Computed values

formation of cyclo[CCCH2CH2CCHCHCH2]* and H* from cyclo[CCCH2CH2CHCHCHCH2]* on the Rh(211) facet by harmonic transition-state theory on RPBE//rev-vdW-DF2 => log10 of the forward rate constant in s⁻¹ (200 °C) 2.1, log10 of the forward rate constant in s⁻¹ (300 °C) 4.0, log10 of the forward rate constant in s⁻¹ (400 °C) 5.4, log10 of the backward rate constant in s⁻¹ (300 °C, per site at unit coverages) 8.0
the reaction SiHN(C(CH3)(NCH3))(CH3)* → SiN(C(CH3)(NCH3))(CH3)* + H* on Ru(10-15) by harmonic transition-state theory on optB88-vdW//rev-vdW-DF2 (remark: the same calculation in rev-vdW-DF2 missed its lab check on barriers) => log10 of the forward rate constant in s⁻¹ (200 °C) 13.0, log10 of the forward rate constant in s⁻¹ (300 °C) 13.1, log10 of the forward rate constant in s⁻¹ (400 °C) 13.1, log10 of the backward rate constant in s⁻¹ (300 °C, per site at unit coverages) 6.5